Q: What does r²SCAN + a Boltzmann size-effect model give for AlBW (Cmcm) (J ∥ [100] on (001), single crystal, Fuchs-Sondheimer-type diffuse surfaces with p = 0) (remark: not checked against measurements; its bulk resistivity comes from a calculation that missed its lab check)?
A: The ρ(295 K) of a square wire, w = h = 5 nm is 31.8 micro-ohm cm, the ρ(295 K) of a square wire, w = h = 10 nm is 21.9 micro-ohm cm and the ρ(295 K) of a square wire, w = h = 20 nm is 16.7 micro-ohm cm.

Q: What does RPBE + dilute-defect thermodynamics with r²SCAN vibrations give for a V_{Au} center in AlAu (P21/m) (2-fold Wyckoff position on a mirror plane (site symmetry m), lowest form of this kind found, cell angle β of 92°) (remark: the same calculation in r2SCAN missed its lab check on diffusion in compounds)?
A: The log10 of the equilibrium defect concentration per lattice site at 400 °C in the stoichiometric crystal is -5.3, the log10 of the equilibrium defect site fraction (per lattice site) at 400 °C, 0.2 at.% Al excess is -4.0 and the log10 of the equilibrium defect site fraction (per lattice site) at 400 °C, 0.2 at.% Au excess is -7.3.

Task: estimate the r²SCAN+rVV10 result for the reaction Si-CH3 + HCl → Si-Cl + CH4 of one molecule with one Si-CH3 bond in methyl-terminated OSG (SiCOH) with Me/Si ≈ 0.67 (Si27C18O45H54 cell) (attack at the Si of one SiO3C1 unit, 1.85 Å bond taken as typical, leaving C attached to 3 H and 1 Si at 108°, 112° and 113° to this bond) (remark: this method missed its lab check on reaction energies; the glass is a bond-switching model).
Answer: ΔE_r (free gas + empty glass → reacted glass + free gaseous byproduct, < 0 if favorable) -1.08 eV

Task: estimate the a mean-field microkinetic model on rev-vdW-DF2 (worse than guessing on published processes) result for rhodium thermal ALD on the Rh(111) surface by alternating RhF6 and CH3OH pulses (doses: 10 Pa for 2 s then 100 Pa for 10 s, with 5 s purges) (remark: this model missed its lab check; saturation is unsure, as dense layers rebuild the surface; no growth of Rh, with solid RhF3 favoured; that may be false, as this functional puts deposition too far uphill; the outcome rests on a by-product's vapour pressure, which is very unsure).
Answer: net number of Rh atoms deposited per unit area per cycle at 100 °C 0.00 atoms/nm²